At the r²SCAN+rVV10 level, In2BaP2 in #166 shows an energy offset between the first and second valence bands of 1.19 eV.
At the r2SCAN meta-GGA level, CaC2O2N2 in R3c shows an energy offset between the first and second valence bands of 0.00 eV.
At the r²SCAN+rVV10 level, Ca5In2As6 in Pbam shows an energy offset between the first and second valence bands of 0.00 eV.
According to r²SCAN+rVV10, K2Na2HgAs2 in R-3m has an energy offset between the first and second valence bands of 0.00 eV.
According to r2SCAN meta-GGA, Ti4Ca3SrO12 in #6 has an energy offset between the first and second valence bands of 0.02 eV.
According to r²SCAN+rVV10, HoNaRb2Cl6 in #87 has an energy offset between the first and second valence bands of 0.00 eV.
At the r²SCAN+rVV10 level, ZrP2Se6 in #84 shows an energy offset between the first and second valence bands of 0.00 eV.
According to r2SCAN meta-GGA, AgHf2(PO4)3 in R-3c has an energy offset between the first and second valence bands of 0.00 eV.
According to r²SCAN+rVV10, C6H15BaO13P3 in P-1 has an energy offset between the first and second valence bands of 0.18 eV.
According to r2SCAN meta-GGA, AlCa11P9 in #45 has an energy offset between the first and second valence bands of 0.07 eV.
According to r2SCAN meta-GGA, Hf2Lu2O7 in #12 has an energy offset between the first and second valence bands of 0.33 eV.
According to r2SCAN meta-GGA, WCa2Na2O6 in #12 has an energy offset between the first and second valence bands of 0.20 eV.
According to r²SCAN+rVV10, matlockite-type PbIF has an energy offset between the first and second valence bands of 0.40 eV.
According to r2SCAN meta-GGA, Sr2GeO4 in Pna21 has an energy offset between the first and second valence bands of 0.00 eV.
According to r²SCAN+rVV10, LaNaPo2 in #166 has an energy offset between the first and second valence bands of 0.00 eV.
According to r2SCAN meta-GGA, CsY(CO3)2 in C2/c has an energy offset between the first and second valence bands of 0.18 eV.
According to r2SCAN meta-GGA, CuBiSCl2 in #63 has an energy offset between the first and second valence bands of 0.24 eV.
According to r2SCAN meta-GGA, Al2Sr2SiO7 in #4 has an energy offset between the first and second valence bands of 0.00 eV.
At the r²SCAN+rVV10 level, C5H15Cl2NPW in #2 shows an energy offset between the first and second valence bands of 0.47 eV.
According to r²SCAN+rVV10, ordered Rb1.5Na0.5S in #72 has an energy offset between the first and second valence bands of 0.00 eV.
At the r2SCAN meta-GGA level, Tm6UO12 in R-3 shows an energy offset between the first and second valence bands of 0.01 eV.
According to r2SCAN meta-GGA, KLaSiC4N8 in #18 has an energy offset between the first and second valence bands of 0.04 eV.
At the r2SCAN meta-GGA level, Na7O2I2Cl in #139 shows an energy offset between the first and second valence bands of 0.00 eV.
At the r2SCAN meta-GGA level, Cr2ScAgO8 in #119 shows an energy offset between the first and second valence bands of 0.59 eV.